Calculations on a random distribution of F on the Si sublattice of titanium disilicide in Fddd (Si-site fraction 4%, overall site fraction 2.9/100) with PBEsol yield a typical nearest-neighbor distance d(F–F) of 4.77 angstrom, a typical separation of F from its nearest Ti neighbour of 2.15 angstrom, a typical separation of F from its nearest Si neighbour of 2.65 angstrom, a typical nearest-neighbor distance d(Ti–Ti) of 3.14 angstrom, a typical separation of Ti from its nearest Si neighbour of 2.53 angstrom and a typical nearest-neighbor distance d(Si–Si) of 2.50 angstrom.